Simulation summary

| Compound | Space group | Case | Method | Remark | Result |
|---|---|---|---|---|---|
| (110)-oriented RbBi₂Br₇ surface | P1̄, triclinic | t_film = 12.7 Å | HISS | - | calculated minimum direct band gap 3.488 eV |
| Hf3NbCN2 | I4mm | - | HISS | - | density of states N(E) averaged over approximately EF ± 0.4 eV 0.325 states/eV per atom |
| Ti2Mo3Si4 | P21/c | Ge substituting for Si (next to 4 Mo, 1 Si and 4 Ti), 1 in 16 | LDA | - | density of states N(E) averaged over approximately EF ± 0.4 eV 0.724 states/eV per atom |
| Mn₂Co₃Ni₃ | P4mm, tetragonal | neutral nickel on the cobalt site (next to 4 Co, 4 Mn and 4 Ni), 32 atoms per supercell, pure elements as reference | PET-OMat-S (machine-learned potential) | - | E_f -0.25 eV |
| Ta₂Zn₃Al₃ | Pmmm, orthorhombic | - | rev-vdW-DF2 | - | density of states N(E) averaged over approximately EF ± 0.4 eV 0.335 states/eV per atom |
| Mg3Y3Ir2Al | P31m | Ag substituting for Ir, 1 in 6 | AM05 | - | density of states N(E) averaged over approximately EF ± 0.4 eV 0.640 states/eV per atom |
| YHfCo₄ | F4̄3m, cubic | calcium substitutional on yttrium, 1-in-4 replacement | r²SCAN | - | substitutional energy 1.06 eV |
| Ru3CoRh2Al6 | Cmmm | neutral Ru vacancy (site 2 of 2), 36-atom cell, from the pure elements | MACE-MPA-0 (machine-learned potential) | - | E_f 1.65 eV |
| PbSiO₃ | Pm3̄m, cubic | - | WC | - | calculated band gap 1.52 eV |
| La₂Ag₂Sn₃ | P2₁/m, monoclinic | neutral vacant lanthanum site (12-fold site), 28 atoms per supercell, pure elements as reference | HSE | doubtful: it includes the strain energy of another functional's geometry | E_f 3.70 eV |
| Sr₂Zn₃Ga₄Ge | P4̄m2, tetragonal | neutral germanium on the zinc site (5-fold site), 30 atoms per supercell | HISS | - | density of states N(E) averaged over approximately EF ± 0.4 eV 0.251 states/eV per atom |
| LaPo | Fm3̄m, cubic | - | HISS | - | volume per atom 36.2 Å³ per atom |
| (110)-oriented ordered Ge₀.₄Si₀.₆ surface | C2/c, monoclinic | 9.3 Å thick hydrogen-passivated film | GGA-PBEsol | - | calculated minimum direct band gap 1.969 eV |
| (001)-oriented BiAlO₃ surface | Pcca, orthorhombic | t_film = 14.7 Å | HISS+SOC | doubtful: it includes the strain energy of another functional's geometry | surface energy per unit area 1.85 J m-2 |
| Nb₄IrPd₃Si₄ | Pm, monoclinic | neutral vacant silicon site (site 4 of 4), 24 atoms per supercell, pure elements as reference | PET-OMat-S (machine-learned potential) | - | E_f 3.12 eV |
| (100)-oriented Y₂Pt₂In surface | P4/mbm, tetragonal | t_film = 15.4 Å | HSE | - | calculated band gap 0.00 eV |